Formula; Space group; Theory; Interband ε_2 at 0.5 eV; Interband ε_2 at 0.75 eV; Interband ε_2 at 1 eV; Interband ε_2 at 1.25 eV; Interband ε_2 at 1.5 eV; Interband ε_2 at 2 eV
Mo2VTa3; P4/mmm; r2SCAN; 122; 78; 64; 30; 21; 18